First-principles data

InGaZnO4 (P2/m), Li on Zn's site next to W on In's site, Ga and Zn ordered in rows, charge +2, on the In site with 6 O at 2.15 to 2.21 Å by DFT-r2SCAN -> q_Bader(Ga) for one atom 4.6 Å from the defect center 1.94 e, q_Bader(Ga) for one atom 4.9 Å from the defect center 1.90 e